Calculated properties

Within ωB97X-D3(BJ), gaseous Mo(acac)3⁺ (triplet, cation of: tris(acetylacetonato)molybdenum) is found to have a charge on the Mo atom from Hirshfeld population analysis (HPA) of 0.82 e, a least positive Hirshfeld charge on one acetylacetonato ligand of 0.05 e, a most positive Hirshfeld charge on one acetylacetonato ligand of 0.06 e, a Hirshfeld atomic spin population of molybdenum of 1.60, a lowest Hirshfeld spin population on one acetylacetonato ligand of 0.13 and a highest Hirshfeld spin population on one acetylacetonato ligand of 0.16.